LaCrAs2, (11-20) film, ≈8-Å-thick layer, indices in the ordered crystal's lattice basis by DFT-LDA → work function 3.76 eV
(010)-oriented orthorhombic YScIr surface (#62), 12.7-Å-thick slab by DFT (PBEsol) → work function 3.28 eV
CaIrCoSi2 (I-4m2), (100) surface, 5.9 Å film by DFT (PBEsol) → work function 4.31 eV
(101)-oriented tetragonal RhPt surface (#129), 10.2-Å-thick slab by DFT-LDA → work function 5.58 eV
W2Mo3S2Se8, Ta_W (next to 6 Se) in a sheet, 16.7% Ta-doped by mTASK → work function 5.36 eV
GaSnBi, (110) film, about 12 Å thick, with In for the outermost Ga by vdW-DF → work function 3.78 eV
(100)-oriented orthorhombic Ni2SnSb surface (#57), 7.9-Å-thick slab by r2SCAN meta-GGA → work function 4.64 eV
Co3Ni (Pmmn), (100) surface, 6.0 Å film by HSE06 hybrid DFT → work function 4.44 eV
tantalum(IV) sulfide (TaS2), As_S in a sheet, 7.14% As-doped by r2SCAN meta-GGA (remark: doubtful: the cells may differ in a second way, such as a distortion that only some of them made, so their differences needn't come from the stated change) → work function 5.96 eV
(110)-oriented tetragonal LaPd2GeSb surface (#129), 4.5-Å-thick slab by HSE06 hybrid DFT → work function 4.29 eV
(110)-oriented tetragonal TiAuAl surface (#107), 8.3-Å-thick slab by HSE06 hybrid DFT → work function 4.39 eV
(10-10)-oriented hexagonal Mg6MnGa2 surface (#189), 20.8-Å-thick slab by vdW-DF-cx (remark: not the ground state) → work function 3.88 eV
Ti2Rh3, (001) film, ~8 Å thick, outermost Rh replaced by Ni by r2SCAN+SOC → work function 4.98 eV
(110)-oriented orthorhombic IrAl3 surface (#62), 7.8-Å-thick slab by rMS-RPBEl → work function 4.22 eV
(110)-oriented cubic MgZrIrIn surface (#216), 6.9-Å-thick slab by HSE06 hybrid DFT (remark: doubtful: the k-mesh, or the interpolation on it, may be too coarse) → work function 3.86 eV
ZrMnP (Pnma), (010) surface, 5.4 Å film by DFT (PBEsol) → work function 4.06 eV
tetragonal Nb5Se2 (#139), sheet, layer number N = 1 by MS-B86bl → work function 3.91 eV
Sr6Pt2Pd, (10-10) film, ~13 Å thick, indexed on the ordered crystal's axes, outermost Pt replaced by Au by HSE06 hybrid DFT → work function 2.66 eV
TaIr, (101) film, ≈11-Å-thick layer, film plane {210} in the underlying cubic frame, outermost Ir exchanged for Pd by HSE06 hybrid DFT → work function 4.50 eV
Pd4BiAs3 (Imm2), (010) surface, 12.0 Å film by r2SCAN+SOC → work function 5.06 eV
Nb5In (P4/mmm), (110) surface, 9.6 Å film by BEEF-vdW → work function 4.71 eV
(110)-oriented cubic ScZrNi2 surface (#225), 6.7-Å-thick slab by DFT (PBEsol) → work function 3.57 eV
(100)-oriented tetragonal HfAgZn surface (#107), 7.6-Å-thick slab by DFT (PBEsol) → work function 4.09 eV
(110)-oriented tetragonal Ru3RhAl4 surface (#123), 10.5-Å-thick slab by r2SCAN+SOC → work function 4.78 eV